Within r2SCAN, Hf₃SiO₈ (P4̄3m) is found to have a density of 9.20 g cm⁻³ and a cohesive energy per atom of 7.43 eV atom⁻¹.
LiCuO₂ (P2₁/c) was studied in HSE06, where its HSE06 maximum zone-center phonon frequency without the non-analytical term correction equals 654 cm-1, its HSE06 Raman efficiency of the most intense line above 50 cm⁻¹ equals 1254.9 10⁻⁹ per cm and steradian, its total Raman scattering efficiency above 50 cm⁻¹ (HSE06, LO modes excluded) equals 2453.4 10⁻⁹ per cm and steradian, its fraction of the total integrated Raman intensity in the strongest peak (HSE06) equals 51 % and its HSE06 Raman shift of the most intense line equals 582 cm-1.
Within r2SCAN+U, caesium aluminate (CsAlO₂) (Cmce) is found to have an E_f of -2.8 eV atom⁻¹.
Within r2SCAN+U, Al₃CrO₆ (R3) (temperature: 300, grain: 20) (remark: without scattering by spins) is found to have a largest principal value of the r2SCAN+U BTE lattice thermal conductivity tensor at 300 K of 29.77 W/m·K, an average lattice thermal conductivity of the isotopically pure crystal at 300 K (BTE, r2SCAN+U) of 28.81 W/m·K, a BTE-calculated LTC along the a axis at 300 K using r2SCAN+U of 28.17 W/m·K, a r2SCAN+U phonon thermal conductivity in the b direction at 300 K from the Boltzmann transport equation of 28.17 W/m·K and a κ_L along c at 300 K (r2SCAN+U, phonon BTE) of 29.77 W/m·K.
Within HSE06 with spin-orbit coupling where it matters, at 300 K, LiCu2Si3P3S3 (P31m) (carriers: electrons) is found to have a m*_DOS,e (HSE06) of 2.12 m_0.
Within r2SCAN, ScAl3N4 (P3m1) is found to have a G-modulus of 114 GPa and an elastic modulus of 287 GPa.
La2YMg2 (I4/mmm) was studied in r2SCAN, where its density equals 4.40 g cm⁻³, its formation energy ΔE_cp relative to the most competing phases equals 13 meV/atom, its cohesive energy per atom equals 3.17 eV atom⁻¹ and its density of states at the Fermi level equals 0.87 per eV per atom.
Sc4CON2 (P4/mmm) was studied in r2SCAN, where its magnetic moment per atom equals 0.0 μB/atom.
BaLaLuTiO₆ (Pc) was studied in r2SCAN, where its density equals 7.20 g cm⁻³, its formation energy ΔE_cp relative to the most competing phases equals 18 meV/atom and its cohesive energy per atom equals 6.78 eV atom⁻¹.
Ag₃AuGa₄Te₈ (P222₁) was studied in r2SCAN+rVV10, where its κ_lat along the a axis at 300 K from the phonon Boltzmann equation in r2SCAN equals 0.56 W/m·K, its phonon thermal conductivity along b at 300 K from r²SCAN Boltzmann transport calculations equals 0.57 W/m·K, its c-axis lattice thermal conductivity at 300 K from the Boltzmann transport equation with r2SCAN equals 0.54 W/m·K, its mean free path above which phonons carry half of the heat at 300 K (Boltzmann transport, r²SCAN) equals 24.1 nm, its direction-averaged phonon thermal conductivity of the isotopically pure crystal at 300 K from the Boltzmann transport equation with r2SCAN equals 0.56 W/m·K and its four-phonon contribution to the total scattering rate of heat-carrying phonons at 300 K (BTE, r2SCAN) equals 22.8 %.
Within r2SCAN+U, FePt₂SbO₈ (Imm2) is found to have a maximum local moment m_max of 3.98 μB, a magnetization of 0.00 T and a min(E_non-FM) − E_FM of -18 meV per magnetic atom.
Within r2SCAN+U+rVV10, Cu₂(BF₄)F₃ (P1̄) is found to have an E_f of -2.3 eV atom⁻¹.
Within Meep, on r2SCAN, Mg₅ZrTa₂N₈ (P1̄) (gap: own, wavelength: 193, period: 100, width: 30, height: 150) is found to have an extinction ratio of the wire-grid polariser at a wavelength of 193 nm of 35.3 dB and a transmittance of the wire-grid polariser at a wavelength of 193 nm of 29 %.
SrSiTeO₆ (P312) was studied in DD-r2SCANH with spin-orbit coupling, where its computed VBM–CBM gap equals 7.3 eV.
Within HSE06, ordered Cd₀.₈Zn₀.₂Se (R3m) is found to have a computed VBM–CBM gap of 1.6 eV.
Na₄ZnO₃ (Cc) was studied in r2SCAN, where its clamped-ion permittivity ε_∞ computed with the r2SCAN functional equals 3.06.
ilmenite-type ZnTiO3 (R-3) was studied in r2SCANh, of the electrons alone, at long wavelengths, where its optical anisotropy Δn equals 0.209 and its refractive index (RI) equals 2.224.
TiNbS₃ (R3̄) was studied in r2SCAN, where its bulk elastic modulus equals 85 GPa.
YCoC (Pmmm) was studied in r2SCAN, Reuss's bound at 300 K, where its Reuss bulk modulus K_R at 300 K (r2SCAN) equals 128.2 GPa.
Within HSEsol, BeAl3As3Se (Pmn21) is found to have a V/N of 21 Å³/atom.
Within HSEsol, Tl2Hg4AlBr3Cl6 (P1) (remark: without LO-TO splitting) is found to have a highest optical phonon frequency at Γ of 507 cm-1.
Within Boltzmann equation in PET-MAD, on a structure that the potential relaxed and DFT didn't, Cs₄Pb₃Sn (P4̄3n) (temperature: 300) is found to have a proportion of lattice thermal conductivity due to interband phonon tunnelling at 300 K (Boltzmann transport, machine-learned interatomic potential) of 39.00 %, a proportion of heat-carrying phonon scattering due to 4-phonon interactions at 300 K (Peierls-Boltzmann equation, machine-learning force field) of 11.0 %, a Λ at κ_cum/κ_L = 0.5 (MLP-based phonon BTE, 300 K) of 24.2 nm, a κ_L along a at 300 K (MLIP, BTE) of 0.20 W/m·K, a κ_L along b at 300 K (BTE, MLIP) of 0.20 W/m·K and a lattice thermal conductivity along the c axis at 300 K (BTE, MLIP) of 0.20 W/m·K.
Within HSE06, LaAlSiO (P4/nmm) is found to have an E_f of -1.7 eV atom⁻¹.
The (1 0 0) surface plane of ZnAl₆Si₂ (C2/m) was studied in r2SCAN+rVV10, where its specific surface energy equals 1.0 J/m2.